DFT results

wurtzite-derived MoZn₃N₄; r²SCAN+D4; total magnetic moment per atom 0.00 μB/atom
orthorhombic MoBi₂O₆ (Pca2₁, #29), gap: HSE06, wavelength: 589, thickness: 500; r²SCAN with independent particles and HSE06's gap; polarization anisotropy of the absorption onset 0.27 eV; linear absorption coefficient at a wavelength of 589 nm 0.00 per μm; photovoltaic efficiency limit for an absorber thickness of 500 nm 1.0 %; electronic contribution to the relative permittivity at the independent-particle level 5.64; Abbe number 19.0
Cu2InAlTeS3 (P1); r2SCAN; formation energy per atom -0.67 eV/atom
tetragonal InFeLi₂O₄ (I4̄m2, #119); r²SCAN+U; crystal density 5.16 g/cc; energy above the convex hull of competing phases 29 meV per atom